Calculated properties

r2SCAN+rVV10 run on BaGa2ZrCl8 [P2/m] finished: hole effective mass at 17° from the a* axis = 0.85 m_e, b-axis hole effective mass = 1.0 m_e, hole mass 17° off the c-axis = 3.3 m_e
r2SCAN meta-GGA run on lanthanum rhodium telluride (LaRhTe) [P6_3/mmc] finished: absorption cross section per particle volume (C_abs/V) for a small sphere immersed in water, 400 to 700 nm = 14 μm²/μm³, absorption cross section per particle volume (C_abs/V) for a small sphere immersed in water, 700 to 1350 nm = 5.0 μm²/μm³
r2SCAN meta-GGA run on La-Cu-Zn compound La2Cu3Zn2 [C2/m] finished: ωp = 3.33 eV, square root of the mean-square Fermi velocity = 3.56 ×10⁵ m/s, figure of merit ρ0λ = 17.2 ×10⁻¹⁶ Ω m², ħω_p,min = 2.72 eV, Drude plasma energy (maximum over directions) = 4.01 eV, ρ × λ (best axis) = 13.0 ×10⁻¹⁶ Ω m²
r2SCAN meta-GGA run on Y-Ag-Zn compound YAgZn17 [R3m] finished: average Y Bader charge = 1.61 e, average Ag Bader charge = -0.19 e, average Zn Bader charge = -0.08 e